Computed values

We ran PBEsol on RuNi8 [I4/mmm] and found that its near-Fermi-level density of states (DOS, window half-width ≈ 0.2 eV) is 1.423 states/eV per atom, its spin polarisation in the vicinity of the Fermi level is -35.02 %, its Voigt–Reuss–Hill shear modulus is 109.5 GPa, its Hill-averaged Young's modulus is 284.3 GPa, its elastic constant C11 is 412.1 GPa and its elastic constant C12 is 105.6 GPa. When orthorhombic VIr (-1.5% uniaxial strain along [100], other dimensions held) is calculated with HSE06, the near-Fermi-level density of states (DOS, window half-width ≈ 0.2 eV) is 0.143 states/eV per atom, the strain energy is 5.646 meV per atom and the longitudinal stress in uniaxial tension (+) or compression (−) is -9.088 GPa.